We ran r2SCAN+rVV10 on C₂₆H₃₂N₄O₈Zn (P-1) and found that its formation energy is -0.3 eV/atom.